First-principles data

Q: What does EAM (force field) give for Ni₂Pt in #12?
A: The average volume per atom is 11.8 Å3/atom.

Q: What does DFT (PBEsol) give for MoTa₃O₆ in #146?
A: The average volume per atom is 11.1 Å3/atom.